r2SCAN+rVV10 shifted to the HSE06 gap predicts that C24H36N2O6 (P-1) has a refractive index at 589 nm in a direction 47° from the b axis of 1.56, a refractive index at 589 nm in a direction 43° from the a axis of 1.81 and a n (λ = 589 nm, E at 18° to c) of 2.07.

DFT-r2SCAN gives CdZnS₂ (#160) a Vzz(Cd) of -1.03 ×10²¹ V/m², a ηQ(Cd) of 0.00, a Vzz(Zn) of -0.88 ×10²¹ V/m², a ηQ(Zn) of 0.00, a magnitude of the Zn quadrupole coupling constant of 2.60 MHz and a highest zero-field quadrupole resonance frequency of the Zn nuclei of 0.780 MHz.

r2SCAN+rVV10 predicts that Na2Y2NpS6 (C2/m) has a me* (DOS) of 6.9 m_0, an effective density of states in the conduction band at 300 K of 4.5e+20 cm⁻³, an energy separation to the next conduction band of the same spin of 0.00 eV, an effective hole mass of 11 m_0, a mdh* of 12 m_0 and a valence band effective density of states Nv at 300 K of 1e+21 cm⁻³.

DFT-HSE06 gives Zr₂N (#141) a calculated electronic band gap of 0.0 eV.

DFT-r2SCAN gives ScNbPd₂Sn₂ (#31) an elastic constant C44 of 64.8 GPa, an elastic constant C55 of 65.0 GPa and an elastic constant C66 of 45.9 GPa.

DFT-r2SCAN gives RhAu5Zn8 (I-4) a mean Bader basin volume V_Bader of Rh of 18.9 Å3, a mean Bader basin volume V_Bader of Au of 21.8 Å3 and a mean Bader basin volume V_Bader of Zn of 12.2 Å3.

DFT-r2SCAN gives Ti2RhPtAl2 (P-6m2) a real part of the dielectric function at 633 nm of -5.5 and an imaginary part of the dielectric function at 633 nm of 21.

DFT-r2SCAN gives Y₂ScAuC (#123) a Vzz(Y) of -21.3 ×10²¹ V/m², a ηQ(Y) of 0.09, a Vzz(Sc) of -15.8 ×10²¹ V/m², a ηQ(Sc) of 0.00, a magnitude of the Sc quadrupole coupling constant of 84.3 MHz and a highest zero-field quadrupole resonance frequency of the Sc nuclei of 18.1 MHz.